At the r2SCAN level, Ca3Ru (space group R-3m) shows a mean atomic volume of 38.2 Å³/atom.

According to r²SCAN+U, orthorhombic NbMoO<sub>4</sub> (space group Cmmm) has a mean atomic volume of 12.0 Å³/atom.